Calculated properties

## Ga2 In6 S2 Se5 Te1 (Cm)
rev-vdW-DF2 results
mean distance from Se to its 3 nearest neighbours: 2.611 Å
mean distance from Te to its 3 nearest neighbours: 2.806 Å